First-principles data

- Mo4 Nb1 Zr1 (P-3m1, trigonal): PET-OMat-S (machine-learned potential) elastic stiffness coefficient c44 79.46 GPa, Poisson's ratio (Voigt–Reuss–Hill average) 0.357, longitudinal wave velocity of the polycrystalline aggregate 5.505 km/s, transverse sound velocity v_t of the polycrystalline aggregate 2.595 km/s, Debye characteristic temperature from elastic data 338.2 K